Simulation summary

Task: estimate the hybrid DFT (HSE06) result for Si on C's site near the interface of SiO2 on 4H-SiC(11-20) (0.3 Å into the 4H-SiC from interface 2, at a site bonded to 1 O + 3 Si) (remark: one site in one model; this method missed its lab check).
Answer: transition level above valence band of 4H-SiC (+1/0) 1.29 eV, transition level below conduction band of 4H-SiC (+1/0) 1.84 eV, transition level above valence band of amorphous SiO2 (+1/0) 3.40 eV and transition level below conduction band of amorphous SiO2 (+1/0) 4.07 eV